r2SCAN+rVV10 run on 5-atom palladium nucleus on the clean TiN(100) surface, lowest flat-lying form finished: shortest Pd-Pd distance within the cluster = 2.69 Å, shortest distance to a surface N atom = 2.09 Å, net Bader charge on the cluster = -1.31 e, net Hirshfeld spin moment on the cluster = 0.0 μB, adhesion energy against the free cluster frozen in this shape (positive if bound) = 9.40 eV